Simulation summary

* SnAg5Se6 in C2/m, no. 12: PET-OMat-S (machine-learned potential) atomic volume 22.3 Å^3/atom
* La2PtNiZn4 in Amm2: PET-OMat-S (machine-learned potential) atomic volume 19.8 Å^3/atom
* Ba4SbTe2Br in I4/mmm, no. 139: DFT (r2SCAN) atomic volume 43.3 Å^3/atom
* Sn2IrMn2Sc3Ge in Pm, no. 6: DFT (r2SCAN) atomic volume 19.1 Å^3/atom
* Pt6Pd2Rh in Immm, no. 71: DFT (PBEsol) atomic volume 14.7 Å^3/atom
* CeRu4Sn6 in I-42m: DFT (r2SCAN) atomic volume 21.1 Å^3/atom
* AlGaSeS in P3m1, no. 156: PET-OMAD-S+D3(BJ) (machine-learned potential) atomic volume 21.5 Å^3/atom
* AuCuBaP4 in Fdd2, no. 43: MACE-MPA-0 (machine-learned potential) atomic volume 22.5 Å^3/atom
* chalcopyrite CuBSe2: hybrid DFT (HSE06) atomic volume 17.0 Å^3/atom
* W2Ta3Hf3C8 in P2/m, no. 10: DFT (PBEsol) atomic volume 11.1 Å^3/atom
* Co3ZrSc2 in P4/mmm, no. 123: r2SCAN+rVV10 atomic volume 15.7 Å^3/atom
* Sc3Y2LaO9 in Cm, no. 8: DFT (PBEsol) atomic volume 12.7 Å^3/atom